First-principles data

Sr$_2$Ra$_2$Sb$_2$O (I4/mmm, #139)
functional: r²SCAN+rVV10
nearest-neighbour bond length d(Sr–O): 2.56 Å
nearest-neighbour bond length d(Ra–O): 3.06 Å
nearest-neighbour bond length d(Sr–Sb): 3.48 Å

ZnIr$_6$Hf$_5$ (Immm, #71)
functional: r2SCAN
nearest-neighbour bond length d(Hf–Ir): 2.73 Å
nearest-neighbour bond length d(Ir–Zn): 2.83 Å

CrCs$_2$S$_4$ (Pnma, #62)
functional: r²SCAN+rVV10
nearest-neighbour bond length d(Cr–S): 2.06 Å
nearest-neighbour bond length d(Cs–S): 3.42 Å

HfZr3Se8 (R-3m)
functional: r²SCAN+rVV10
nearest-neighbour bond length d(Hf–Se): 2.67 Å
nearest-neighbour bond length d(Zr–Se): 2.69 Å

CoLiCs$_2$O$_4$ (Fddd, #70)
functional: r²SCAN+U
nearest-neighbour bond length d(Co–O): 1.73 Å
nearest-neighbour bond length d(Li–O): 1.90 Å
nearest-neighbour bond length d(Cs–O): 3.11 Å

RhCu (Pmmn)
functional: r2SCAN
nearest-neighbour bond length d(Rh–Cu): 2.60 Å

TcCs$_2$O$_4$ (Pnma, #62)
functional: r2SCAN
nearest-neighbour bond length d(Tc–O): 1.76 Å
nearest-neighbour bond length d(Cs–O): 3.03 Å

ZnRhCaSr (R3m, #160)
functional: r²SCAN+rVV10
nearest-neighbour bond length d(Rh–Zn): 2.47 Å
nearest-neighbour bond length d(Ca–Zn): 3.05 Å
nearest-neighbour bond length d(Sr–Rh): 3.20 Å

Pt$_4$Rh$_5$Fe (P4/mmm, #123)
functional: r2SCAN
nearest-neighbour bond length d(Fe–Rh): 2.57 Å
nearest-neighbour bond length d(Rh–Pt): 2.73 Å

ZrRh4Sn6 (I-42m)
functional: r2SCAN
nearest-neighbour bond length d(Rh–Sn): 2.57 Å
nearest-neighbour bond length d(Zr–Rh): 3.08 Å

Zn$_6$Ba$_2$Ge$_3$ (P-62m, #189)
functional: r2SCAN
Zn–Zn nearest-neighbor distance: 2.50 Å
nearest-neighbour bond length d(Zn–Ge): 2.55 Å
nearest-neighbour bond length d(Ba–Ge): 3.36 Å

RbSb$_2$Cl$_7$ (P-1, #2)
functional: r²SCAN+rVV10
nearest-neighbour bond length d(Sb–Cl): 2.42 Å
nearest-neighbour bond length d(Rb–Cl): 3.32 Å

NpBiTl$_2$O$_6$ (Fm-3m, #225)
functional: r2SCAN
nearest-neighbour bond length d(Np–O): 2.02 Å
nearest-neighbour bond length d(Bi–O): 2.34 Å
nearest-neighbour bond length d(Tl–O): 3.09 Å

Pu$_2$YTl$_3$S$_6$ (C2/m, #12)
functional: r²SCAN+rVV10
nearest-neighbour bond length d(Y–S): 2.75 Å
nearest-neighbour bond length d(Pu–S): 2.79 Å
nearest-neighbour bond length d(Tl–S): 3.22 Å

La$_5$Si$_2$Sb$_2$ (Cmce, #64)
functional: r²SCAN+rVV10
Si–Si nearest-neighbor distance: 2.53 Å
nearest-neighbour bond length d(La–Si): 3.19 Å
nearest-neighbour bond length d(La–Sb): 3.27 Å

SnMg$_2$Y$_3$ (P-3m1, #164)
functional: r2SCAN
nearest-neighbour bond length d(Y–Mg): 3.17 Å
nearest-neighbour bond length d(Y–Sn): 3.24 Å

CdLi$_3$Si (Cmcm, #63)
functional: r2SCAN
Li–Li nearest-neighbor distance: 2.62 Å
nearest-neighbour bond length d(Cd–Si): 2.68 Å
nearest-neighbour bond length d(Li–Si): 2.68 Å

Ag$_2$KCs$_3$F$_9$ (P-3m1, #164)
functional: r2SCAN
nearest-neighbour bond length d(Ag–F): 2.11 Å
nearest-neighbour bond length d(K–F): 2.51 Å
nearest-neighbour bond length d(Cs–F): 3.12 Å

UY$_3$Rb$_3$S$_8$ (R-3m, #166)
functional: r²SCAN+rVV10
nearest-neighbour bond length d(U–S): 2.72 Å
nearest-neighbour bond length d(Y–S): 2.75 Å
nearest-neighbour bond length d(Rb–S): 3.32 Å

AuAgLa$_2$Si$_2$ (P-6m2, #187)
functional: r2SCAN
nearest-neighbour bond length d(Ag–Si): 2.55 Å
nearest-neighbour bond length d(Au–Si): 2.55 Å
nearest-neighbour bond length d(La–Si): 3.29 Å

CaAuGa2 (Cmcm)
functional: r2SCAN
Ga–Ga nearest-neighbor distance: 2.62 Å
nearest-neighbour bond length d(Au–Ga): 2.72 Å
nearest-neighbour bond length d(Ca–Au): 3.01 Å

NbTiYO$_6$ (P-31c, #163)
functional: r2SCAN
nearest-neighbour bond length d(Ti–O): 1.96 Å
nearest-neighbour bond length d(Nb–O): 1.98 Å
nearest-neighbour bond length d(Y–O): 2.30 Å

C$_7$H$_{13}$N$_3$O$_3$ (P2$_1$, #4)
functional: r²SCAN+rVV10
nearest-neighbour bond length d(H–N): 1.03 Å
nearest-neighbour bond length d(C–H): 1.08 Å
nearest-neighbour bond length d(C–O): 1.23 Å
nearest-neighbour bond length d(C–N): 1.37 Å

Al$_{12}$AuMg$_{16}$ (Cm, #8)
functional: r2SCAN
nearest-neighbour bond length d(Au–Al): 2.64 Å
Al–Al nearest-neighbor distance: 2.65 Å
nearest-neighbour bond length d(Mg–Au): 2.83 Å
nearest-neighbour bond length d(Mg–Al): 2.84 Å
Mg–Mg nearest-neighbor distance: 3.01 Å

SnZrIr$_2$ (P6$_3$/mmc, #194)
functional: r2SCAN
Ir–Ir nearest-neighbor distance: 2.67 Å
nearest-neighbour bond length d(Ir–Sn): 2.67 Å
nearest-neighbour bond length d(Ir–Zr): 2.86 Å

Ac2RuO6H (P21/c)
functional: r2SCAN
nearest-neighbour bond length d(O–H): 1.21 Å
nearest-neighbour bond length d(Ru–O): 1.96 Å
nearest-neighbour bond length d(Ac–O): 2.51 Å

ZnNi$_2$Co (Pmmm, #47)
functional: r2SCAN
Ni–Ni nearest-neighbor distance: 2.45 Å
nearest-neighbour bond length d(Co–Ni): 2.47 Å
nearest-neighbour bond length d(Ni–Zn): 2.52 Å

V5Mo (C2/m)
functional: r2SCAN
nearest-neighbour bond length d(V–Mo): 2.57 Å
V–V nearest-neighbor distance: 2.58 Å

C$_4$H$_{10}$TeS$_2$Br$_4$ (P1, #1)
functional: r²SCAN+rVV10
nearest-neighbour bond length d(C–H): 1.09 Å
nearest-neighbour bond length d(C–S): 1.80 Å
nearest-neighbour bond length d(Te–Br): 2.64 Å

CsRhF5 (Imma)
functional: r2SCAN
nearest-neighbour bond length d(Rh–F): 1.89 Å
nearest-neighbour bond length d(Cs–F): 3.00 Å

NbTe3 (Cmcm)
functional: r²SCAN+rVV10
nearest-neighbour bond length d(Nb–Te): 2.85 Å

Cu$_{17}$MgLa (R3m, #160)
functional: r2SCAN
Cu–Cu nearest-neighbor distance: 2.40 Å
nearest-neighbour bond length d(Mg–Cu): 2.92 Å
nearest-neighbour bond length d(La–Cu): 3.02 Å